MgCoIn4 (Pmma) by DFT (r2SCAN) => average Bader volume per Mg atom 9.0 Å³, average Bader volume per Co atom 17.3 Å³, average Bader volume per In atom 25.2 Å³
tetragonal CaNi2Sb2 (I4/mmm) by DFT (r2SCAN) => average Bader volume per Ca atom 14.7 Å³, average Bader volume per Ni atom 15.7 Å³, average Bader volume per Sb atom 27.4 Å³
tetragonal Ti4TaZn3 (P4/mmm) by DFT (r2SCAN) => average Bader volume per Ti atom 12.2 Å³, average Bader volume per Ta atom 22.8 Å³, average Bader volume per Zn atom 19.0 Å³
tetragonal BiNiPtO6 (P42nm) by r²SCAN+U => average Bader volume per Bi atom 13.1 Å³, average Bader volume per Ni atom 8.5 Å³, average Bader volume per Pt atom 11.8 Å³, average Bader volume per O atom 11.9 Å³
SrMg2Zn (P4/nmm) by DFT (r2SCAN) => average Bader volume per Sr atom 22.1 Å³, average Bader volume per Mg atom 21.0 Å³, average Bader volume per Zn atom 43.8 Å³
TaOSCl7 (Pnma) by r²SCAN+rVV10 => average Bader volume per Ta atom 10.7 Å³, average Bader volume per O atom 15.6 Å³, average Bader volume per S atom 14.2 Å³, average Bader volume per Cl atom 30.3 Å³
orthorhombic Lu3TaO7 (Cmcm) by DFT (r2SCAN) => average Bader volume per Lu atom 12.0 Å³, average Bader volume per Ta atom 8.6 Å³, average Bader volume per O atom 13.3 Å³
orthorhombic RbTl4Br2Cl3 (Immm) by r²SCAN+rVV10 => average Bader volume per Rb atom 28.1 Å³, average Bader volume per Tl atom 32.9 Å³, average Bader volume per Br atom 38.6 Å³, average Bader volume per Cl atom 35.1 Å³
Ta5Nb6Rh (Cmmm) by DFT (r2SCAN) => average Bader volume per Ta atom 18.3 Å³, average Bader volume per Nb atom 16.5 Å³, average Bader volume per Rh atom 20.6 Å³
monoclinic Sr2Ag3Au (Cm) by DFT (r2SCAN) => average Bader volume per Sr atom 20.0 Å³, average Bader volume per Ag atom 26.8 Å³, average Bader volume per Au atom 30.9 Å³
trigonal MgZrAu2Zn2 (P-3m1) by DFT (r2SCAN) => average Bader volume per Mg atom 6.1 Å³, average Bader volume per Zr atom 15.0 Å³, average Bader volume per Au atom 26.9 Å³, average Bader volume per Zn atom 15.3 Å³
triclinic (O2)Sb(Cl2)F6 (P-1) by r²SCAN+rVV10 => average Bader volume per Sb atom 8.2 Å³, average Bader volume per Cl atom 23.1 Å³, average Bader volume per O atom 12.5 Å³, average Bader volume per F atom 15.7 Å³